First-principles data

Calculations on rocksalt lithium chloride (at p = 6 GPa) with RPBE yield a hole effective mass (harmonic mean over directions) of 1.209 m_0.
With PBE+D3(BJ), we obtain for BiNa2SbO6 [R3, No. 146] (-1% biaxial strain parallel to (0001)) (remark: doubtful) a hole effective mass (harmonic mean over directions) of 6.107 m_0.
Calculations on ZrS2 (zirconium disulphide) [Pca2_1, No. 29] (-0.75% uniaxial deformation along [100]) with GFN1-xTB (tight binding) yield a hole effective mass (harmonic mean over directions) of 0.782 m_0, an E_strained − E_unstrained of 0.346 meV per atom and a tension-positive uniaxial stress of -0.715 GPa.
Calculations on Al4PAs2Sb [Pmm2, No. 25] (+2% biaxial strain parallel to (001)) with DFT-LDA (remark: doubtful) yield a hole effective mass (harmonic mean over directions) of 0.388 m_0.
With DFT-LDA, we obtain for Zn2SSe [Cm, No. 8] a hole effective mass (harmonic mean over directions) of 0.347 m_0.
Calculations on Mg2Cd2Zn3Te7 [R3m] with GGA-PBE yield a hole effective mass (harmonic mean over directions) of 0.254 m_0.
Calculations on NaScF4 [R-3m, No. 166] (+1.6% uniaxial deformation along [0001]) with GGA-PBE (remark: doubtful) yield a hole effective mass (harmonic mean over directions) of 2.946 m_0.
Calculations on α-trisilicon tetranitride with GGA-PBE (remark: doubtful) yield a hole effective mass (harmonic mean over directions) of 1.418 m_0.
As measured, ZnS (phase not stated) has a hole mass of 0.58 m_e (300 K, zincblende and wurtzite not distinguished). With GGA-PBE, we obtain for 10H-zinc monosulfide a hole effective mass (harmonic mean over directions) of 0.397 m_0.
Calculations on Tl2ClBr [P4/mmm] with WC (remark: doubtful) yield a hole effective mass (harmonic mean over directions) of 0.422 m_0.
Calculations on Sr2HfZrO6 [Fm-3m] with GGA-PBEsol (remark: doubtful) yield a hole effective mass (harmonic mean over directions) of 1.250 m_0.
With GGA-PBEsol, we obtain for Ba3In2O6 [I4/mmm] (-2.4% biaxial strain in the (100) plane) (remark: doubtful) a hole effective mass (harmonic mean over directions) of 0.957 m_0.
Calculations on a nanosheet of PbTe (lead monotelluride) with WC yield a hole effective mass (harmonic mean over directions) of 0.432 m_0.
Calculations on Ga4InN5 [Imm2, No. 44] with GGA-PBE (remark: doubtful) yield a hole effective mass (harmonic mean over directions) of 0.292 m_0.
Calculations on In2AlGaO6 [R3] with GGA-PBEsol yield a hole effective mass (harmonic mean over directions) of 1.653 m_0.
With GGA-PBEsol, we obtain for NaInTe2 [I4/mcm] a hole effective mass (harmonic mean over directions) of 0.456 m_0.
Calculations on Al3Ga3In2N8 [Pm, No. 6] (+1% biaxial strain parallel to (100)) with DFT-LDA yield a hole effective mass (harmonic mean over directions) of 0.529 m_0.
With GGA-PBE, we obtain for WMoTe4 [Pmmn] (+1.5% uniaxial strain along [001], other dimensions held) a hole effective mass (harmonic mean over directions) of 1.377 m_0.
With MS2, we obtain for ZrHf3O8 [P-4m2, No. 115] ((001)-plane biaxial strain: +2.4%, cell clamped out of plane) (remark: doubtful) a hole effective mass (harmonic mean over directions) of 1.415 m_0.
Calculations on SnZrSr2O6 [P4/mmm, No. 123] with GGA-PBE (remark: doubtful) yield a hole effective mass (harmonic mean over directions) of 1.396 m_0.
With PBE+U, we obtain for Sn2TiSiO8 [P3m1, No. 156] (at p = 2 GPa) a hole effective mass (harmonic mean over directions) of 3.040 m_0.
With GGA-PBE, we obtain for CuP2 (copper diphosphide) [P2_1/c, No. 14] (remark: doubtful) a hole effective mass (harmonic mean over directions) of 0.412 m_0.
With GGA-PBE, we obtain for NbTa3O10 [Pm, No. 6] a hole effective mass (harmonic mean over directions) of 2.075 m_0.
Calculations on Cu2Ag2OS [Cmm2, No. 35] (-3% [100] uniaxial strain, lateral dimensions fixed) with GGA-PBE yield a hole effective mass (harmonic mean over directions) of 0.327 m_0, an E_strained − E_unstrained of 3.954 meV per atom and a tension-positive uniaxial stress of -2.072 GPa.
Calculations on α-lanthanum metaborate (+1.2% biaxial strain parallel to (001)) with GGA-PBEsol yield a hole effective mass (harmonic mean over directions) of 2.066 m_0, an E_strained − E_unstrained of 1.308 meV per atom and an average in-plane stress (σ_xx + σ_yy)/2 (tensile > 0) of 1.881 GPa.
With GGA-PBEsol, we obtain for TeMoO6 [P4mm, No. 99] (remark: doubtful) a hole effective mass (harmonic mean over directions) of 1.548 m_0.
Calculations on AlZnScO4 [R3m, No. 160] ((0001)-plane biaxial strain: -3.6%, cell clamped out of plane) with r²SCAN (remark: doubtful) yield a hole effective mass (harmonic mean over directions) of 1.811 m_0.
With DFT-LDA, we obtain for MoWSe2Te2 [P3m1, No. 156] a hole effective mass (harmonic mean over directions) of 1.165 m_0.
With GFN1-xTB (tight binding), we obtain for AlB5As6 [P-62m] (remark: doubtful: the gap is so narrow that the bands may be inverted) a hole effective mass (harmonic mean over directions) of 0.325 m_0.
Calculations on TiSiO4 [P2] with GGA-PBEsol (remark: doubtful) yield a hole effective mass (harmonic mean over directions) of 2.231 m_0.
Calculations on NaCl-type rubidium hydride (+0.75% biaxial strain parallel to (001)) with GGA-PBEsol yield a hole effective mass (harmonic mean over directions) of 0.830 m_0, an E_strained − E_unstrained of 0.066 meV per atom and an average in-plane stress (σ_xx + σ_yy)/2 (tensile > 0) of 0.237 GPa.
Calculations on Sc3InO6 [R3, No. 146] with optB88-vdW (remark: doubtful) yield a hole effective mass (harmonic mean over directions) of 2.683 m_0.